Calculated properties

* BBr3/Mo(111) adsorption system: RPBE//rev-vdW-DF2 (remark: the same calculation in rev-vdW-DF2 missed its lab check on binding energies; some starts fell apart, so it may be short-lived) harmonic ΔG_ads at 200 °C, 10 Pa -0.69 eV, harmonic ΔG_ads at 300 °C, 10 Pa -0.44 eV, harmonic ΔG_ads at 400 °C, 10 Pa -0.19 eV
* CH2CHCHCH2 adsorbed on Ir(111): r²SCAN+rVV10//rev-vdW-DF2 (remark: the same calculation in rev-vdW-DF2 missed its lab check on binding energies) harmonic ΔG_ads at 200 °C, 10 Pa -1.38 eV, harmonic ΔG_ads at 300 °C, 10 Pa -1.09 eV, harmonic ΔG_ads at 400 °C, 10 Pa -0.80 eV
* Rh(Me-amd)(CO)2 adsorbed on Rh(111), Me-amd: N,N'-dimethylacetamidinate: optB88-vdW//rev-vdW-DF2 (remark: the same calculation in rev-vdW-DF2 missed its lab check on binding energies) harmonic ΔG_ads at 200 °C, 10 Pa -1.92 eV, harmonic ΔG_ads at 300 °C, 10 Pa -1.59 eV, harmonic ΔG_ads at 400 °C, 10 Pa -1.26 eV
* WO2F2/W(110) adsorption system: r²SCAN+rVV10//rev-vdW-DF2 (remark: the same calculation in rev-vdW-DF2 missed its lab check on binding energies) harmonic ΔG_ads at 200 °C, 10 Pa -2.97 eV, harmonic ΔG_ads at 300 °C, 10 Pa -2.69 eV, harmonic ΔG_ads at 400 °C, 10 Pa -2.41 eV
* Ni/Si-terminated NiSi(111) with adsorbed CH3C(CH2)OH: optB88-vdW//rev-vdW-DF2 (remark: the same calculation in rev-vdW-DF2 missed its lab check on binding energies) harmonic ΔG_ads at 200 °C, 10 Pa -0.33 eV, harmonic ΔG_ads at 300 °C, 10 Pa -0.04 eV, harmonic ΔG_ads at 400 °C, 10 Pa 0.25 eV
* Ru(10-15) slab with adsorbed cyclo[C(CH(CH3)2)CH2CH2C(CH3)CHCH]: RPBE//rev-vdW-DF2 (remark: the same calculation in rev-vdW-DF2 missed its lab check on binding energies) harmonic ΔG_ads at 200 °C, 10 Pa 0.34 eV, harmonic ΔG_ads at 300 °C, 10 Pa 0.65 eV, harmonic ΔG_ads at 400 °C, 10 Pa 0.96 eV
* adsorbed NH3 on the Al-terminated γ-TiAl(110) surface: rev-vdW-DF2 (remark: this method missed its lab check on binding energies) harmonic ΔG_ads at 200 °C, 10 Pa 0.22 eV, harmonic ΔG_ads at 300 °C, 10 Pa 0.43 eV, harmonic ΔG_ads at 400 °C, 10 Pa 0.64 eV
* SiH2F2/MoSi2(10-11) (hexagonal phase, Si termination): r²SCAN+rVV10//rev-vdW-DF2 (remark: the same calculation in rev-vdW-DF2 missed its lab check on binding energies) harmonic ΔG_ads at 200 °C, 10 Pa 0.82 eV, harmonic ΔG_ads at 300 °C, 10 Pa 1.03 eV, harmonic ΔG_ads at 400 °C, 10 Pa 1.24 eV